{"formula": "W (tungsten)", "sg": "Pm3̄n", "case": "O bound to a monovacancy, the lowest of the inequivalent W sites, vacancies in equilibrium, under 1 bar each of H2O and H2, if no compound forms", "xc": "r2SCAN+rVV10 on rescaled r2SCAN geometries", "remark": "not checked against measurements", "log10 of the equilibrium concentration of dissolved O in atoms per host atom at 100 °C": -55.2, "log10 of the equilibrium concentration of dissolved O in atoms per host atom at 400 °C": -31.2, "log10 of the equilibrium concentration of dissolved O in atoms per host atom at 800 °C": -20.0}